Computed values

The recoil ejection of SiF from the surface of Si(100)-2×1 fully covered by F-Si-Si-F dimers (1.18 nm² cell at 0 K, SiF group kicked as a whole at 50° from the outward normal and a random open azimuth, 3 Si-Si bonds to the surface, its Si 1.51 Å below the highest atom) was studied in r2SCAN molecular dynamics (remark: this method missed its lab check on differences between elements' cohesive energies; may be off, as the trajectory didn't conserve energy well; it passes close to another atom; the threshold for a recoil of one of its atoms alone could be quite different), where its Eth for ejection of Si as SiF2 equals 7.71 eV.
Within r2SCAN molecular dynamics, the recoil ejection of Si(NH3) from the surface of β-Si3N4(0001) surface with NH2 and NH densities of 6.0 and 6.0 nm⁻², then with 0.7 nm⁻² of HCl added (center-of-mass impulse on Si(NH3) along the outward normal, with its Si atom 2.70 Å below the highest atom and 3 Si-N bonds to the substrate, cell area 1.50 nm², T = 0 K) (remark: not checked against measurements; a weaker kick already tears the group apart; the threshold for a recoil of one of its atoms alone could be quite different) is found to have a threshold recoil energy (at which the Si leaves as Si) of 32.3 eV.
The recoil ejection of NH2 from the surface of AlN(0001) with a 75:25 NH2/NH3 termination of the top Al atoms (T = 0 K, supercell area 1.00 nm², outward normal recoil of the whole NH2 species, with its N atom 0.57 Å deeper than the topmost atom and 1 N–Al bond to the surface) was studied in r2SCAN molecular dynamics (remark: not checked against measurements; the threshold for a recoil of one of its atoms alone could be quite different), where its critical recoil energy equals 5.31 eV and its ratio of threshold recoil energy to frozen-atom removal energy equals 1.17.
Within r2SCAN molecular dynamics, the recoil ejection of Ru from the surface of initially clean Ru(0001) with 7.9 O atoms added per nm² (0 K, 0.76 nm² cell, Ru kicked outward along the normal, 9 Ru-Ru and 2 Ru-O bonds to the surface, 1.16 Å below the topmost atom) (remark: this method missed its lab check on differences between elements' cohesive energies; it probably has to squeeze past another atom) is found to have a critical recoil energy of 10.9 eV and a ratio of threshold recoil energy to frozen-atom removal energy of 1.22.